Calculations on a Ga atom (bonded to 4 O; to 5 O without the defect; 3.88 Å from the defect) at interstitial H (charge -1; as H on metal; nearest metals Zn at 1.6 Å, In at 2.1 Å, Ga at 2.3 Å, Ga at 2.9 Å and Ga at 3.0 Å) in InGaZnO<sub>4</sub> quenched into the amorphous state at 270 K ps⁻¹ with r2SCAN meta-GGA (remark: such values missed their lab check; a learned potential made the glass; usually not the lowest form at this charge) yield a ⁷¹Ga C_Q of 19.1 MHz and a quadrupolar asymmetry parameter η<sub>Q</sub> of 0.11.